SevenNet-l3i5 (machine-learned potential) predicts that trigonal Ge2SiC (11-20) (space group P3m1, #156) (film 5.4 angstroms in thickness) has a surface formation energy of 0.78 J/m^2.

DFT (LDA) gives monoclinic ordered GeS0.5Se0.5 (010) (space group Cm, #8) (film 9.6 angstroms in thickness) (remark: doubtful: it includes the strain energy of another functional's geometry) a surface formation energy of 0.50 J/m^2.

DFT-PBEsol predicts that orthorhombic Ti2ZrHf2N5 (010) (space group Imm2, #44) (film 8.8 angstroms in thickness) has a surface formation energy of 1.59 J/m^2.

SevenNet-l3i5 (machine-learned potential) predicts that monoclinic ordered Zr0.5Ti0.5O2 (100) (space group C2/m, #12) (film 6.1 angstroms in thickness) has a surface formation energy of 0.49 J/m^2.